DFT results

formula; space group; method; remark; result
TaNaOCl4; C2, No. 5; MS-PBEl; doubtful; hole effective mass m_h* harmonically averaged over directions 2.073 mₑ
AgNaS; Cmme, No. 67; TM; doubtful: it relaxed to a cell whose proportions differ from the given one's by over 8%; hole effective mass m_h* harmonically averaged over directions 0.695 mₑ
In4BAsP2Sb2; Cm, No. 8; r²SCAN; doubtful: the gap is so narrow that the bands may be inverted; hole effective mass m_h* harmonically averaged over directions 0.055 mₑ
Ta2CaK2O7; I4/mmm, No. 139; GGA-PBEsol; doubtful; hole effective mass m_h* harmonically averaged over directions 1.925 mₑ
TaScCa2O6; Fm-3m, No. 225; r2SCAN+D3(BJ)-ATM; doubtful; hole effective mass m_h* harmonically averaged over directions 1.274 mₑ
Cd3SnSe4; I-42m; r2SCAN+D3(BJ); -; hole effective mass m_h* harmonically averaged over directions 0.764 mₑ
HgCd3S3Se; Amm2, No. 38; MS0; -; hole effective mass m_h* harmonically averaged over directions 0.262 mₑ
Ba3SeO6; R-3, No. 148; mTASK; doubtful; hole effective mass m_h* harmonically averaged over directions 2.941 mₑ
LaKSSe; R3m, No. 160; r²SCAN; -; hole effective mass m_h* harmonically averaged over directions 0.800 mₑ
SrSbH; R3m, No. 160; GLLB-SC; -; hole effective mass m_h* harmonically averaged over directions 0.282 mₑ
Au2Sr4AsP; P2/m, No. 10; r2SCAN+D3(BJ)-ATM; doubtful; hole effective mass m_h* harmonically averaged over directions 0.729 mₑ
InAl4As4P; R3m; GGA-PBEsol; -; "hole effective mass m_h* harmonically averaged over directions 0.242 mₑ; Voigt–Reuss–Hill shear modulus 37.23 GPa; isotropic Young's modulus in the Voigt–Reuss–Hill (VRH) scheme 95.05 GPa; elastic stiffness c11 127.4 GPa; elastic stiffness c12 45.80 GPa"
MgCdZn2O4; R3m; TASK; -; hole effective mass m_h* harmonically averaged over directions 0.979 mₑ
Na4LiI5; Immm; r²SCAN; -; hole effective mass m_h* harmonically averaged over directions 0.822 mₑ
Au3Na2KP2; R-3m, No. 166; r2SCAN+SOC; -; hole effective mass m_h* harmonically averaged over directions 0.168 mₑ
AlInBeSe4; I-4, No. 82; r²SCAN; -; hole effective mass m_h* harmonically averaged over directions 0.427 mₑ
KSbSe2; R-3m; LDA; doubtful; hole effective mass m_h* harmonically averaged over directions 1.100 mₑ
Tl2TaSI5; I4mm; optB88-vdW; doubtful; hole effective mass m_h* harmonically averaged over directions 0.766 mₑ
Sn2BaRb2Te4; C2/m, No. 12; LDA; doubtful; hole effective mass m_h* harmonically averaged over directions 0.630 mₑ
Cd2Cs2OSe2; C2/m, No. 12; r²SCAN; -; hole effective mass m_h* harmonically averaged over directions 0.750 mₑ
Zn3HgS3Se; P3m1, No. 156; r²SCAN; -; hole effective mass m_h* harmonically averaged over directions 0.412 mₑ
Y2InGaN4; Amm2; GGA-PBEsol; -; "hole effective mass m_h* harmonically averaged over directions 1.649 mₑ; Voigt–Reuss–Hill shear modulus 33.92 GPa; isotropic Young's modulus in the Voigt–Reuss–Hill (VRH) scheme 93.52 GPa; highest zone-center phonon frequency of the computed cell 588.1 cm^-1; ν_H 0.378; speed of sound (longitudinal, polycrystalline) 5.570 km/s"
Ga4AlN5; R3m; GGA-PBEsol; -; "hole effective mass m_h* harmonically averaged over directions 0.451 mₑ; Voigt–Reuss–Hill shear modulus 107.9 GPa; isotropic Young's modulus in the Voigt–Reuss–Hill (VRH) scheme 272.3 GPa; elastic stiffness c11 368.4 GPa; elastic stiffness c12 118.3 GPa"
NaLi2Sb; Amm2; HSE; doubtful; hole effective mass m_h* harmonically averaged over directions 0.446 mₑ